Calculated properties

[HSE06] TiSc3Ag3S8 (space group R-3m, rhombohedral): calculated energy band gap = 1.64 eV
[HSE06] WO2F2 (space group Cc): calculated energy band gap = 3.86 eV
[r2SCAN] Au3Ho (space group Pmmn, orthorhombic) (remark: 4f levels left out): calculated energy band gap = 0.00 eV
[HSE06] TiCr3Na3O8 (space group R-3m, rhombohedral): calculated energy band gap = 4.04 eV
[r2SCAN] BiTi2Sb (space group Pbcm, orthorhombic): calculated energy band gap = 0.00 eV
[HSE06] Pu3NpK3S8 (space group R-3m, rhombohedral): calculated energy band gap = 1.86 eV
[HSE06] MgCuF5 (space group Immm, orthorhombic): calculated energy band gap = 3.94 eV
[r2SCAN+rVV10] AlMgLa2Te5 (space group Cmc2_1, orthorhombic): calculated energy band gap = 0.00 eV
[HSE06] Ag5S2F (space group Cm, monoclinic): calculated energy band gap = 0.00 eV
[HSE06] Ba3CeZrS6 (space group R-3c): calculated energy band gap = 0.79 eV
[r2SCAN] Rh4MgBa2Sb3 (space group P-4m2, tetragonal): calculated energy band gap = 0.00 eV
[HSE06] NbTiBiO6 (space group P-31c, trigonal): calculated energy band gap = 2.79 eV
[HSE06] UAgNaSe3 (space group Cmcm, orthorhombic): calculated energy band gap = 2.16 eV
[HSE06] Lu2NCl3 (space group C2/m, monoclinic): calculated energy band gap = 3.12 eV
[HSE06] Hf2Ba3O7 (space group I4/mmm, tetragonal): calculated energy band gap = 5.19 eV
[GW (G0W0@r2SCAN)] Li2CaGeO4 (space group I-42m): calculated energy band gap = 7.33 eV